Formula; Symmetry; Case; Theory; Result
ZnCN2; I-42d, #122; -; HSE; calculated direct gap Eg,dir 5.312 eV
ZrRuFeSn; F-43m, #216; +2.4% uniaxial strain along [110]; MACE-MPA-0 (machine-learned potential); V/N 16.4 Å3/atom
CsKNaSb; P-3m1, #164; -4.5% uniaxial strain along [11-20], other dimensions held; HSE; calculated band gap Eg 0.98 eV
LiO8; Cm, #8; at 1.5 GPa; r2SCAN+D3(BJ); mean density of states in a window of roughly ±0.2 eV centred on EF 0.260 states/eV per atom